Task: estimate the rVV10 result for the neutral tellurium vacancy in trigonal Pt3TeS3Se2 [P3m1] (36-atom cell, from the pure elements).
Answer: defect formation energy 1.44 eV

Task: estimate the GGA-PBEsol result for a neutral lanthanum antisite on the zinc site in orthorhombic CaLa2Zn [Immm] (36-atom cell).
Answer: average outward displacement of the defect's nearest neighbors 0.132 Å and maximum host-atom displacement 0.299 Å